Calculated properties

Calculations on Rb substituting for Ba in Ba2LaRuO6 [R-3] (1 in 6) with r²SCAN+D3(BJ) (remark: not the ground state) yield a substitution energy E<sub>sub</sub> of 3.93 eV.